Computed values

Sc adatom on free-standing h-BN monolayer with one 90°-rotated bond (Stone-Wales defect) / HSE06+rVV10 on r2SCAN+rVV10 geometries (remark: not checked against measurements; the highest hop lies on one face, not in the crossing) / barrier to pass through the sheet from its deepest site: 3.82 eV
one Pd atom on suspended single-layer 1H-MoSe2 with two adjacent Se2 double vacancies, each an empty column / r2SCAN+rVV10 (remark: not checked against measurements; leaving the opening costs more) / barrier to pass through the sheet from its deepest site: 0.29 eV
one Sb atom on a free-standing 1H-MoTe2 sheet with an isolated Mo vacancy / r2SCAN+rVV10 (remark: not checked against measurements; leaving the opening costs more) / barrier to pass through the sheet from its deepest site: 2.10 eV
one Zr atom on a free-standing 1H-MoSe2 sheet with an isolated Mo vacancy / RPBE on r2SCAN+rVV10 geometries (remark: not checked against measurements; leaving the opening costs more) / barrier to pass through the sheet from its deepest site: 6.10 eV
single V atom on freestanding 1T-TiS2 monolayer with two S vacancies at nearest sites on opposite faces / rev-vdW-DF2 on r2SCAN+rVV10 geometries (remark: not checked against measurements; the empty opening is metastable; assumes that the spin changes freely; a lower state that displaces an atom of the sheet isn't counted) / barrier to pass through the sheet from its deepest site: 1.29 eV
one V atom on free-standing monolayer 1H-MoS2 with Re in place of one Mo / rev-vdW-DF2 on r2SCAN+rVV10 geometries (remark: not checked against measurements; assumes that the spin changes freely; a lower state that displaces an atom of the sheet isn't counted) / barrier to pass through the sheet from its deepest site: 1.80 eV
isolated Ti atom on suspended defect-free single-layer 2H-WSe2, strained 2% biaxially in tension / RPBE on r2SCAN+rVV10 geometries (remark: not checked against measurements; assumes that the spin changes freely; at its deepest site the atom has taken the place of one W, which it pushed off) / barrier to pass through the sheet from its deepest site: 1.41 eV
single Cd atom on freestanding pristine monolayer SnS2 in the 1T phase / HSE06+rVV10 on r2SCAN+rVV10 geometries (remark: not checked against measurements; a lower state that displaces an atom of the sheet isn't counted) / barrier to pass through the sheet from its deepest site: 2.29 eV